- amorphous SiO2 with 4.1 OH per nm², reaction Ru(tmm)(CO)3 → Ru(tmm)(CO)2* + CO (Ru(tmm)(CO)3 = tricarbonyl(trimethylenemethane)ruthenium) at a full inhibitor layer of 1,3-diisopropylimidazol-2-ylidene (bound by IiPr + H* → C9H17N2*; 0.7 per nm²), 1.45 nm² cell: r2SCAN+rVV10 (remark: an unconfirmed saddle; one patch of a glass that a learned potential made; the slab has a lower form) d$_{TS}$(Ru–O), reacting atoms 2.61 angstrom, d$_{TS}$(Ru–C), reacting atoms 2.62 angstrom
- OH-terminated wz-CoO(0001), 5.7 bridge-bonded OH per nm², a model for cobalt's native oxide, reaction Ru(tmm)(CO)3 → Ru(tmm)(CO)2* + CO (Ru(tmm)(CO)3 = tricarbonyl(trimethylenemethane)ruthenium) at a full inhibitor layer of butylphosphonic acid (bound by BuPO3H2 → PC4H10O3* + H*; 2.8 per nm²), in-plane cell area 1.40 nm²: r2SCAN+rVV10 d$_{TS}$(Ru–O), reacting atoms 2.82 angstrom, d$_{TS}$(Ru–C), reacting atoms 3.03 angstrom
- bare Ru(0001), reaction [C7H5O2]* + Ru(tmm)(CO)3 → [C7H5O2]Ru(tmm)(CO)2* + CO (Ru(tmm)(CO)3 = tricarbonyl(trimethylenemethane)ruthenium) at a full inhibitor layer of benzoic acid (bound by PhCOOH → C7H5O2* + ½ H2; 1.9 per nm²), 1.57 nm² cell: r2SCAN+rVV10 (remark: an unconfirmed saddle) d$_{TS}$(Ru–O), reacting atoms 3.04 angstrom, d$_{TS}$(Ru–C), reacting atoms 2.94 angstrom